Crystal & Case & Method & Remark & Result & measured \\
\hline
Y₂MoO₆(010) [C2/c] deposited on aluminum nitride (112̄0) [P6₃mc] & - & r2SCAN+rVV10 & - & work of separation 2.97 J/m²; shortest distance across 1.75 Å; interface dipole 0.58 eV & - \\
yttrium monosilicide on a zinc selenide (001) substrate & - & r2SCAN with HSE06 band edges & this method failed a lab check: a barrier's change between two contacts on one III–V crystal; this method failed a lab check: a barrier's change between two nitrides or other such compounds on Si or Ge & electron barrier 0.80 eV; hole barrier 1.49 eV & - \\
tantalum carbide (100)/1L-MoSSe (S side down) junction & - & r2SCAN+rVV10 & - & unrelaxed work of separation 0.731 J/m²; spacing 2.941 Å; work function of the contact 3.639 eV; change of vacuum level on adding the sheet 0.237 eV & - \\
yttrium orthoaluminate (100) [Pnma] deposited on gold(110) [Fm3̄m] & - & r2SCAN+rVV10 & this method missed its lab check & static permittivity of the film along the normal 15.9 & - \\
interface of barium stannate with lanthanum lutetium oxide, coherently strained to (001)-oriented BaSnO₃ & - & a dielectric-dependent hybrid+SOC & this method failed a lab check: barrier for electrons & electron barrier from the first layer into the second 4.456 eV & - \\
hafnium oxide (100) [Pca2₁] deposited on strontium peroxide (001) [I4/mmm] & - & r2SCAN+rVV10 & - & work of separation 1.09 J/m²; shortest distance across 2.41 Å; interface dipole 1.30 eV & - \\
gallium arsenide (110) [F4̄3m] covered by AlInP₂(100) [P4̄m2] [zincblende (110)] & - & r2SCAN+rVV10 with HSE06 band edges & not checked against measurements & valence offset (film less substrate) -0.71 eV; conduction offset (film less substrate) 0.17 eV & the interface of GaAs with In0.5Al0.5P: valence band offset = 0.62 eV (GaAs's edge is the higher), conduction band offset = 0.31 eV (In0.5Al0.5P's edge is the higher) \\
La(111) on LaScO3(001) (orthorhombic perovskite structure) & - & r2SCAN+rVV10 & this method failed a lab check: a work of adhesion's change between two substrates & work of separation 1.50 J/m²; work of adhesion (at most twice the metal's surface energy) 1.50 J/m²; contact angle 40 degrees & - \\
B substituting for Ge or Si at the interface between Si₀.₅Ge₀.₅ and the Ge(001) substrate & 1.55×10¹⁴/cm² & DFT-r2SCAN & the alloy is an ordered stand-in & energy relative to the main interface site (in place of Ge, in the interior of Ge) -0.02 eV; energy relative to the main interface site (in place of Ge, in the sixth atomic layer of Ge) -0.01 eV; energy relative to the main interface site (in place of Ge, in the third atomic layer of Ge) 0.00 eV; energy relative to the main interface site (in place of Ge, in the second atomic layer of Ge) 0.02 eV; energy relative to the main interface site (in place of Ge, in the first atomic layer of Ge) 0.00 eV; energy relative to the main interface site (in place of Si, in the second atomic layer of Si0.5Ge0.5) 0.03 eV & - \\
yttrium diboride on an AlGaN₂(0001̄) substrate & - & r2SCAN with HSE06 band edges & this method failed its lab check & electron barrier 0.43 eV; hole barrier 3.75 eV & - \\
P-3m1 NiTe2(0001) on Fm-3m Li2Te(111) & - & r2SCAN+rVV10 & - & shortest distance across 2.95 Å; interface dipole 0.72 eV & - \\
TiC contact, (111) face, on the (0001) face of 4H-SiC, with phosphorus on silicon sites at the interface & 3.05×10¹⁴/cm² & DFT-r2SCAN & the reference site may not be converged; a lone dopant may differ; an idealized interface; this method failed its lab check on Si and Ge & segregation energy (from the interior of 4H-SiC) -1.71 eV & - \\